Computed values

rev-vdW-DF2 run on α-cristobalite SiO2(101) with 4.9 NH2 per nm², band of the symmetric N-H stretch of NH2 bonded to Hf and Si (one mode per cell) at the reacting site after the step N-H* + HfCl4 → N-HfCl3* + HCl, 1.6 nm² cell (remark: one of several forms of this termination; the product may have lower forms) finished: average length of the stretching bonds = 1.035 angstrom
r2SCAN+rVV10 run on Si(110) covered with adsorbed H, band of the Ge-H stretch of GeH bonded to three Si (one mode per cell) at the reacting site before the step H* + H* → H2(g) (at two bonded surface atoms (Si-H and Ge-H)), supercell cross-section 1.3 nm² finished: average length of the stretching bonds = 1.541 angstrom, bond-parallel Cartesian force constant k_∥ between the two bonded atoms = 14.8 eV/Å²